DFT results

* Mg2Ni4C (I41/amd), (001) surface, 16.8 Å film: r²SCAN surface energy per unit area 1.5 J/m²
* BaPd₂Al₃ (P6/mmm, #191), nickel at the palladium position, 1-in-12 replacement: r²SCAN unit-cell edge length a 5.809 angstrom, cell length c 4.095 angstrom, mean dopant–neighbour distance over the 6 closest atoms 2.578 angstrom, relative change in mean atomic volume -0.590 %
* V₇Ru (I4/mmm, #139): PBEsol volume per atom 13 Å³/atom
* NaLiSiH₆ (P312, #149), neutral sodium-on-silicon antisite, 72-atom supercell, referenced to the pure elements: MACE-MPA-0 (machine-learned potential) E_f 3.0 eV
* Sr₄CaS₅ (I4/mmm, #139): PBEsol (remark: without LO-TO splitting) ω_max(Γ) 288 cm⁻¹
* ScHfIrPd (F-43m), (110) surface, 4.6 Å film: HISS+SOC density of states within about 0.2 eV of the Fermi energy 0.549 states/eV per atom
* CuAg₃Cd₂Ge₂S₂Te₆ (P1, #1): MACE-MPA-0 (machine-learned potential) heat of formation -0.2 eV per atom
* La₂Cu₂Al₅Ga (Amm2, #38): r2SCAN+D3(BJ)-ATM+SOC heat of formation -0.6 eV per atom
* Y₄ScAg₅ (P4/mmm, #123), (110) surface plane, 7.4 Å slab: HSE06 work function φ 3.2 eV
* PdAg4Zn5 (P4/mmm), (101) surface, 9.1 Å film: HSE12s work function φ 4.0 eV
* ScIrCoB₂ (I4̄m2, #119), neutral missing iridium atom, 25-atom supercell, referenced to the pure elements: r²SCAN E_f 3.5 eV
* Ru₅Rh (C2/m, #12): TM density of states within about 0.4 eV of the Fermi energy 0.892 states/eV per atom
* Au₂Cu₃, (001) slab, around 15 angstroms thick, outermost gold swapped out for palladium: HSE06 work function φ 4.5 eV
* anatase TiO2 (I41/amd): r²SCAN unit-cell edge length a 3.786 angstrom, cell length c 9.591 angstrom; vs expt.: a = 3.776, c = 9.486 Å (anatase)
* CaAg₆Al₆ (C2/m, #12), neutral missing silver atom (site 2 of 3), cell size N_atoms = 26: PBEsol density of states within about 0.4 eV of the Fermi energy 0.305 states/eV per atom
* Al₆Ge₅ (R3̄c, #167): HSE06 calculated widest DOS gap near the Fermi level EF 0.973 eV, calculated highest occupied to lowest unoccupied eigenvalue gap 0.973 eV